Calculated properties

With WC, we obtain for Rb₃KO₂ (space group P4̄m2, tetragonal) an energy of formation of -1.1 eV/atom.
Calculations on Be₂CuScTe₄ (space group I4̄2m, tetragonal) with DFT (r2SCAN) yield an energy of formation of -0.6 eV/atom.